DFT-PBE run on Bi2CaMn (No. 119) finished: magnetic moment = 0.00 Bohr magnetons per atom
DFT-PBE run on CrGeTe3, sheet, biaxial strain ε_∥ = +1.2% finished: magnetic moment = 0.60 Bohr magnetons per atom
revPBE run on Br6CrFe, sheet, biaxial strain ε_∥ = +0.8% (remark: not the ground state) finished: magnetic moment = 1.00 Bohr magnetons per atom
PBE+U run on F7FeTl4 (No. 216) finished: magnetic moment = 0.42 Bohr magnetons per atom
DFT (r2SCAN) run on Ni5MoO8 (C2/m) finished: magnetic moment = 0.14 Bohr magnetons per atom
DFT-PBEsol run on GeMnTe4Tl2 (No. 121) finished: magnetic moment = 0.00 Bohr magnetons per atom
vdW-DF-cx run on Bi2FeO6Sc (No. 12), using the RuBi2FeO6 cell parameters finished: magnetic moment = 0.23 Bohr magnetons per atom
DFT-PBE run on ordered MnSi0.25Ge0.75 (No. 146), (11-20) biaxial strain, ε = -3% (remark: doubtful: the run may have ended in a false, metastable or unconverged electronic or spin state) finished: magnetic moment = 0.53 Bohr magnetons per atom
DFT (LDA) run on Ni9PdPt2 (No. 123) finished: magnetic moment = 0.61 Bohr magnetons per atom
DFT (LDA) run on Fe2Si (No. 194) finished: magnetic moment = 0.73 Bohr magnetons per atom
LDA (VWN) run on hexagonal Gd2O3 (No. 164), (0001) biaxial strain, ε = +1% finished: magnetic moment = 2.80 Bohr magnetons per atom
DFT-PBE run on cubic MnO3Sr (remark: not the ground state) finished: magnetic moment = 0.60 Bohr magnetons per atom
LAK run on FeLaS3 (No. 160), under an applied pressure of 6 GPa finished: magnetic moment = 0.00 Bohr magnetons per atom
revPBE run on Ge2Ni2Pd3SiV (No. 6), (001) biaxial strain, ε = -2.4% finished: magnetic moment = 0.18 Bohr magnetons per atom
DFT-PBEsol run on CoIrO6Sr3 (No. 167), (0001) biaxial strain, ε = +1.5% finished: magnetic moment = 0.36 Bohr magnetons per atom
SCAN run on CoCu (No. 187) finished: magnetic moment = 0.90 Bohr magnetons per atom